DFT results

We ran r²SCAN on RbICl [P1̄, triclinic] and found that its calculated electronic band gap is 2.20 eV.

When La2AuO2 [I4/mmm] is calculated with OFR2, the V/N is 20.5 Å3/atom.

We ran DFT-LDA on HgMgSe₂ [Cm, monoclinic] (under an applied pressure of 4 GPa) and found that its calculated E_g (direct) is 0.645 eV.

When CaPb₂Br₆ [C2/m, monoclinic] is calculated with TASK (remark: doubtful), the hole conductivity effective mass (directional harmonic mean) is 1.651 m_e.

We ran GGA-PBEsol on PbZn₂CdSe₂Te₂ [Cm, monoclinic] (remark: doubtful) and found that its conduction-band effective mass is 0.48 m_e.

When MgZnTe₂ [I4̄2d, tetragonal] is calculated with GGA-PBEsol, the mean electronic dielectric constant ε_∞ is 7.098, the isotropically averaged refractive index n(λ → ∞) is 2.664 and the double refraction (n_e − n_o) is 0.016.

When Ba₂In₂O₅ [Ima2, orthorhombic] (ε_[100] = -1.2%, uniaxial) is calculated with PET-MAD-S 1.6 (machine-learned potential), the E_strained − E_unstrained is 0.653 meV per atom and the uniaxial tensile stress (negative in compression) is -1.060 GPa.

We ran SOGGA on ZrCo₂P₂ [I4/mmm, tetragonal] and found that its wavenumber of the lowest-lying optical phonon at the Brillouin zone centre (negative if imaginary) is 163.3 1/cm.